compound  case  functional  remark  enthalpy change from the free reactants at 298 K [kJ/mol]
product complex of the gas-phase abstraction SiH(N(CH3)2)3 + O → SiH(N(CH2)(CH3))(N(CH3)2)2 + OH  S = 1  ωB97M-V//ωB97X-D3(BJ)  not checked against measurements  -76.0
the reactant complex of the gas-phase oxidative addition Ir(hfac)(CO) + N2H4 → Ir(hfac)(NH2)2(CO)  singlet; hfac: hexafluoroacetylacetonate  ωB97M-V//ωB97X-D3(BJ)  not checked against measurements  -224.6
reactant complex of the gas-phase abstraction Rh(MeCp)(chd) + OH → Rh(cyclo[C(CH2)CHCHCHCH])(chd) + H2O  doublet; chd: 1,3-cyclohexadiene  ωB97M-V//ωB97X-D3(BJ)  not checked against measurements  -73.9
reactant complex (RC) for the ligand-exchange reaction RhF6 + SiCl4 → RhClF5 + SiCl3F in the gas phase  spin multiplicity 4  r2SCAN-D4//ωB97X-D3(BJ)  not checked against measurements  12.6
reactant complex of the gas-phase protolysis Hf(N(CH3)2)3Cp + N2H4 → Hf(N(CH3)2)2(NH2NH)Cp + HN(CH3)2  singlet spin state  PBE0-D3(BJ)//ωB97X-D3(BJ)  not checked against measurements  -35.7
product complex of the gas-phase protonolysis Nb(N(CH3)2)5 + HI → Nb(N(CH3)2)4I + HN(CH3)2  singlet spin state  r2SCAN-D4//ωB97X-D3(BJ)  not checked against measurements  -134.8
WBr5···CH3SH precursor complex on the gas-phase protolysis pathway to W(CH3S)Br4 + HBr  spin-1/2 state  ωB97M-V//ωB97X-D3(BJ)  not checked against measurements; strong spin-orbit coupling is left out  -71.8
Al(CH2)(CH3)Cl···NH3 product complex formed by gas-phase abstraction from Al(CH3)2Cl by NH2  spin-1/2 state  ωB97M-V//ωB97X-D3(BJ)  not checked against measurements  -143.1
reactant complex (RC) for the ligand-exchange reaction TiHF3 + AlH3 → TiH2F2 + AlH2F in the gas phase  singlet spin state  PBE0-D3(BJ)//ωB97X-D3(BJ)  not checked against measurements  -101.0
AlCl3···PH3 precursor complex on the gas-phase protolysis pathway to Al(PH2)Cl2 + HCl  singlet spin state  ωB97M-V//ωB97X-D3(BJ)  not checked against measurements  -73.0
the reactant complex of the gas-phase protolysis Hf(N(CH3)2)4 + N2H4 → Hf(N(CH3)2)3(NH2NH) + HN(CH3)2  singlet  ωB97M-V//ωB97X-D3(BJ)  not checked against measurements  -58.7